Computed values

Compound & Symmetry & System & Functional & Distance from the Bi atom to its nearest neighbour, F (charge +2) [Å] & Displacement of the Bi atom from the lattice site (charge +2) [Å] & Distance from the Bi atom to its nearest neighbour, F (charge 0) [Å] & Displacement of the Bi atom from the lattice site (charge 0) [Å] & Distance from the Bi atom to its nearest neighbour, F (charge -1) [Å] & Displacement of the Bi atom from the lattice site (charge -1) [Å] \\
\hline
alpha-AlF3 & R-3c & Bi on Al's site & r²SCAN & 2.00 & 0.01 & 2.20 & 0.04 & 2.25 & 0.15 \\